Simulation summary

Within r2SCAN+rVV10, RbPb2BiCl8 (space group P2/m, No. 10) is found to have an electrons per atom (filled shells, Rb 4p) of 6.0, a band centre from the valence band top (filled shells, Rb 4p) of -8.90 eV, an electrons per atom (filled shells, Pb 6s) of 2.0, a band centre from the valence band top (filled shells, Pb 6s) of -6.15 eV, an electrons per atom (filled shells, Pb 6p) of 1.2 and an electrons per atom (filled shells, Bi 6s) of 2.0.
ordered LaSb0.25As0.5P0.25 (space group P2/m, No. 10) was studied in r2SCAN+rVV10, where its electrons per atom (filled shells, La 5d) equals 1.9, its electrons per atom (filled shells, La 4f) equals 0.2, its band centre from the Fermi level (filled shells, La 4f) equals -1.18 eV, its electrons per atom (filled shells, Sb 5s) equals 1.5, its band centre from the Fermi level (filled shells, Sb 5s) equals -8.30 eV and its electrons per atom (filled shells, Sb 5p) equals 3.8.
Within r2SCAN, LaY2Ag4Sn4 (space group Immm, No. 71) is found to have an electrons per atom (filled shells, La 5d) of 2.3, a band centre from the Fermi level (filled shells, La 5d) of -2.10 eV, an electrons per atom (filled shells, La 4f) of 0.1, a band centre from the Fermi level (filled shells, La 4f) of -1.48 eV, an electrons per atom (filled shells, Y 4d) of 2.1 and a band centre from the Fermi level (filled shells, Y 4d) of -2.19 eV.
Within r2SCAN, ZrNb3V8 (space group P3m1, No. 156) is found to have an electrons per atom (filled shells, Zr 4d) of 3.2, a band centre from the Fermi level (filled shells, Zr 4d) of -1.31 eV, an electrons per atom (filled shells, Nb 4d) of 4.3, a band centre from the Fermi level (filled shells, Nb 4d) of -1.48 eV, an electrons per atom (filled shells, V 3d) of 4.0 and a band centre from the Fermi level (filled shells, V 3d) of -1.21 eV.
Within r2SCAN, Li4AgGe (space group Cmcm, No. 63) is found to have an electrons per atom (filled shells, Ag 4d) of 9.8, a band centre from the Fermi level (filled shells, Ag 4d) of -5.10 eV, an electrons per atom (filled shells, Ge 4s) of 1.6, a band centre from the Fermi level (filled shells, Ge 4s) of -8.30 eV, an electrons per atom (filled shells, Ge 4p) of 4.0 and a band centre from the Fermi level (filled shells, Ge 4p) of -2.03 eV.
Within r2SCAN+U, Ag5Ni2F12 (space group C2/m) is found to have an electrons per atom (filled shells, Ag 4d) of 9.6, a band centre from the valence band top (filled shells, Ag 4d) of -1.78 eV, an electrons per atom (filled shells, Ni 3d) of 8.1, a band centre from the valence band top (filled shells, Ni 3d) of -2.32 eV, an electrons per atom (filled shells, F 2p) of 5.7 and a band centre from the valence band top (filled shells, F 2p) of -3.79 eV.
C17H14ClIO2S (space group P-1, No. 2) was studied in r2SCAN+rVV10, where its electrons per atom (filled shells, C 2p) equals 2.8, its band centre from the valence band top (filled shells, C 2p) equals -5.04 eV, its electrons per atom (filled shells, H 1s) equals 0.7, its band centre from the valence band top (filled shells, H 1s) equals -5.59 eV, its electrons per atom (filled shells, O 2p) equals 4.4 and its band centre from the valence band top (filled shells, O 2p) equals -4.25 eV.
Within r2SCAN, Cs2AgGa3F12 (space group R-3m, No. 166) is found to have an electrons per atom (filled shells, Ga 4p) of 0.6, a band centre from the valence band top (filled shells, Ga 4p) of -5.78 eV, an electrons per atom (filled shells, F 2p) of 5.6 and a band centre from the valence band top (filled shells, F 2p) of -4.11 eV.
SrAu2P4 (space group Fddd, No. 70) was studied in r2SCAN, where its electrons per atom (filled shells, Au 5d) equals 9.6, its band centre from the valence band top (filled shells, Au 5d) equals -4.96 eV, its electrons per atom (filled shells, P 3p) equals 3.6 and its band centre from the valence band top (filled shells, P 3p) equals -4.16 eV.
Dy2ReB6 (space group Pbam) was studied in r2SCAN, where its electrons per atom (filled shells, Dy 5d) equals 2.1, its band centre from the Fermi level (filled shells, Dy 5d) equals -3.44 eV, its electrons per atom (filled shells, Re 5d) equals 5.7, its band centre from the Fermi level (filled shells, Re 5d) equals -2.49 eV, its electrons per atom (filled shells, B 2p) equals 2.4 and its band centre from the Fermi level (filled shells, B 2p) equals -3.82 eV.
Within r2SCAN, LaSiO3F (space group P-62c, No. 190) is found to have an electrons per atom (filled shells, O 2p) of 5.0, a band centre from the valence band top (filled shells, O 2p) of -2.36 eV, an electrons per atom (filled shells, F 2p) of 5.5 and a band centre from the valence band top (filled shells, F 2p) of -3.26 eV.
Mg2Ta2FeCoIr2 (space group P-4m2, No. 115) was studied in r2SCAN, where its electrons per atom (filled shells, Ta 5d) equals 4.1, its band centre from the Fermi level (filled shells, Ta 5d) equals -2.99 eV, its electrons per atom (filled shells, Fe 3d) equals 7.0, its band centre from the Fermi level (filled shells, Fe 3d) equals -1.65 eV, its electrons per atom (filled shells, Co 3d) equals 7.9 and its band centre from the Fermi level (filled shells, Co 3d) equals -2.10 eV.
BaAgB3S6 (space group Cc, No. 9) was studied in r2SCAN, where its electrons per atom (filled shells, Ag 4d) equals 9.9, its band centre from the valence band top (filled shells, Ag 4d) equals -2.46 eV, its electrons per atom (filled shells, Ba 5p) equals 6.0, its band centre from the valence band top (filled shells, Ba 5p) equals -12.40 eV, its electrons per atom (filled shells, B 2p) equals 2.3 and its electrons per atom (filled shells, S 3p) equals 4.5.
HfCo2SiC (space group Cmcm, No. 63) was studied in r2SCAN, where its electrons per atom (filled shells, Hf 5d) equals 3.0, its electrons per atom (filled shells, Co 3d) equals 7.8, its band centre from the Fermi level (filled shells, Co 3d) equals -2.72 eV, its electrons per atom (filled shells, Si 3p) equals 3.0, its band centre from the Fermi level (filled shells, Si 3p) equals -4.53 eV and its electrons per atom (filled shells, C 2p) equals 3.3.
Ir2PdZn8 (space group Cmmm, No. 65) was studied in r2SCAN, where its electrons per atom (filled shells, Ir 5d) equals 8.6, its band centre from the Fermi level (filled shells, Ir 5d) equals -2.85 eV, its electrons per atom (filled shells, Pd 4d) equals 9.6, its band centre from the Fermi level (filled shells, Pd 4d) equals -3.45 eV, its electrons per atom (filled shells, Zn 3d) equals 10 and its band centre from the Fermi level (filled shells, Zn 3d) equals -7.48 eV.
Within r2SCAN, Sr2Ir3PtGe4 (space group P-4m2, No. 115) is found to have an electrons per atom (filled shells, Ir 5d) of 8.2, a band centre from the Fermi level (filled shells, Ir 5d) of -2.95 eV, an electrons per atom (filled shells, Pt 5d) of 9.0, a band centre from the Fermi level (filled shells, Pt 5d) of -4.09 eV, an electrons per atom (filled shells, Ge 4s) of 1.5 and a band centre from the Fermi level (filled shells, Ge 4s) of -9.31 eV.